r²SCAN+rVV10//rev-vdW-DF2 run on reaction SiHCl3* → SiHCl2* + Cl* on Si-terminated IrSi(011) (axes b < a < c) precovered with 3.8 PF3 per nm², supercell area of 1.57 nm² (remark: the same calculation in rev-vdW-DF2 missed its lab check on clean surfaces' barriers; a lower path, on which other bonds change too, may exist) finished: forward activation barrier from the adsorbed reactant = 1.20 eV, ETS − E(gas-phase reactant) = 0.80 eV
harmonic transition-state theory on rev-vdW-DF2 run on reaction Al(N(CH3)2)(hfac)* → Al(N(CH3)2)* + hfac* on Al/Cu-terminated θ-CuAl2(101), hfac: hexafluoroacetylacetonate (remark: this method missed its lab check on barriers; the surface itself rearranges; a much lower path may exist; DFT didn't follow the whole path) finished: log10 of the forward rate constant in s⁻¹ at 200 °C = -3.1, log10 of the forward rate constant in s⁻¹ at 300 °C = 0.0, log10 of the forward rate constant in s⁻¹ at 400 °C = 2.1, lg(k_rev/s⁻¹) at 300 °C, site-normalised, unit coverages = 9.2